Calculated properties

Co₂PtRh₁₂ (space group I4/m, #87)
functional: HSE12s
remark: doubtful: it includes the strain energy of another functional's geometry
enthalpy of mixing ΔH_mix from the I4/m end members PtRh₄ and CoRh₄: -50.25 meV atom⁻¹